DFT results

At the LAK level, MoZn7 in Fm-3m (after r2SCAN structural relaxation) shows a v_F (Fermi-surface average) of 7.21 ×10⁵ m/s.
According to DFT (PBEsol), Pd2Si in P-62m (r2SCAN structure) has a v_F (Fermi-surface average) of 7.23 ×10⁵ m/s.